First-principles data

We ran r2SCAN with HSE06 band edges on Li vacancy in Li4SeO5 in C2/c (site 8f at 0.11 0.17 0.44) (remark: further charges may be stable) and found that its E(0/-) - E_VBM is 1.84 eV and its E_CBM - E(0/-) is 2.96 eV.
When the zinc–chlorine complex (ZnAl–ClO) in alpha-Al2O3 in R-3c, no. 167 is calculated with r2SCAN (remark: at or just beyond a band edge in HSE06), the E(0/2-) - E_VBM is 7.31 eV.
When the vacancy–vacancy complex (VF–VF) in cubic CaF2 is calculated with r2SCAN (remark: at or just beyond a band edge in HSE06), the E(-/2-) - E_VBM is 8.52 eV.
We ran HSE06 on B on Al's site next to Zr on Al's site in wurtzite AlN in P63mc (remark: some electrons of B_Al–Zr_Al(-2) may be the host's own) and found that its E(-/2-) - E_VBM is 5.51 eV and its E_CBM - E(-/2-) is 0.09 eV.
We ran HSE06 on the vacancy–magnesium complex (VGa–MgGa) in GaN (remark: Mg_Ga–v_Ga can rearrange into a lower defect) and found that its E(-/2-) - E_VBM is 1.67 eV, its E_CBM - E(-/2-) is 1.53 eV, its E(2-/3-) - E_VBM is 2.19 eV and its E_CBM - E(2-/3-) is 1.00 eV.
When oxygen on the phosphorus site (OP) in LaSiP3 in P21/c, no. 14 (Wyckoff position 4e at (0.32, 0.71, 0.74)) is calculated with r2SCAN with HSE06 band edges (remark: further charges may be stable), the E(+/-) - E_VBM is 1.17 eV and the E_CBM - E(+/-) is 0.10 eV.
When the oxygen self-interstitial (O_i) in CsScMo2O8 in P-3m1, no. 164 is calculated with DD-RSH-CAM, the E(-/2-) - E_VBM is 5.68 eV and the E_CBM - E(-/2-) is 1.94 eV.
When cobalt on the gallium site (CoGa) in Ba2InGaO5 in Imma, no. 74 is calculated with r2SCAN with HSE06 band edges, the E(+/0) - E_VBM is 0.74 eV, the E_CBM - E(+/0) is 2.17 eV, the E(0/-) - E_VBM is 2.21 eV and the E_CBM - E(0/-) is 0.69 eV.
When a vacancy on the sulfur sublattice (VS) in Cu2BeSiS4 in I-42m, no. 121 is calculated with r2SCAN with HSE06 band edges, the E(2+/0) - E_VBM is 0.07 eV, the E_CBM - E(2+/0) is 2.64 eV, the E(0/-) - E_VBM is 1.76 eV, the E_CBM - E(0/-) is 0.95 eV, the E(-/2-) - E_VBM is 2.08 eV and the E_CBM - E(-/2-) is 0.63 eV.
When vanadium on the germanium site in Sr2Ge3O8 in C2/m, no. 12 (site multiplicity 4, Wyckoff letter h, frac. coords 0 0.26 0.5) is calculated with HSE06, the E(+/0) - E_VBM is 1.61 eV, the E_CBM - E(+/0) is 3.05 eV, the E(0/-) - E_VBM is 3.32 eV and the E_CBM - E(0/-) is 1.35 eV.
We ran DD-RSH-CAM on a vacancy on the sulfur sublattice (VS) in ordered W0.25Mo0.75S2 in P-6m2, no. 187 (Wyckoff position 2h (1/3, 2/3, 0.44)) and found that its E(0/-) - E_VBM is 1.00 eV and its E_CBM - E(0/-) is 0.45 eV.
We ran HSE06 on ruthenium on the titanium site (RuTi) in ordered PbZr0.5Ti0.5O3 in R3m, no. 160 and found that its E(2+/+) - E_VBM is 0.09 eV, its E_CBM - E(2+/+) is 3.81 eV, its E(+/0) - E_VBM is 1.49 eV, its E_CBM - E(+/0) is 2.41 eV, its E(0/-) - E_VBM is 2.06 eV and its E_CBM - E(0/-) is 1.84 eV.
When a hydrogen interstitial (H_i) in RbMoO3(IO3) in Pna21, no. 33 is calculated with r2SCAN with HSE06 band edges, the E(+/0) - E_VBM is 2.70 eV and the E_CBM - E(+/0) is 1.06 eV.
When F on Se's site in TeSe5 in C2 (site 4c at 0.11 0.62 0.82) is calculated with r2SCAN+rVV10 with HSE06 band edges, the E(+/0) - E_VBM is 0.32 eV, the E_CBM - E(+/0) is 1.06 eV, the E(0/-) - E_VBM is 0.80 eV and the E_CBM - E(0/-) is 0.58 eV.
When fluorine on the oxygen site (FO) in MgSeO3 in Pnma, no. 62 (on the 8d position, fractional coordinates 0.18, 0.08, 0.36) is calculated with r2SCAN with HSE06 band edges, the E(+/0) - E_VBM is 2.42 eV, the E_CBM - E(+/0) is 3.20 eV, the E(0/-) - E_VBM is 3.65 eV and the E_CBM - E(0/-) is 1.96 eV.
We ran HSE06 on Zr on Hf's site next to a vacancy of Hf in HfO2 in Pca21 (remark: Zr_Hf–v_Hf(0) has rearranged away from the named sites; the host may rearrange around Zr_Hf–v_Hf(0); the host may rearrange around Zr_Hf–v_Hf(-1); Zr_Hf–v_Hf can rearrange into a lower defect) and found that its E(0/-) - E_VBM is 1.60 eV and its E_CBM - E(0/-) is 4.49 eV.